Computed values

formula, system, functional, remark, C_Q(⁶⁷Zn) [MHz], quadrupolar asymmetry
amorphous InGaZnO4 of low density (4.75 g/cm³), "Zn atom (bonded to 4 O; 2.49 Å from the defect) at interstitial H (charge -1; as a hydroxyl; nearest metals Zn at 2.5 Å, In at 2.7 Å, In at 2.7 Å, Ga at 2.9 Å and Ga at 3.6 Å)", r2SCAN meta-GGA, "such values missed their lab check; a learned potential made the glass; it may ionize in a larger cell; metals trap two of the electrons, and in HSE06 such forms are almost never as stable as charge +1", 28.2, 0.31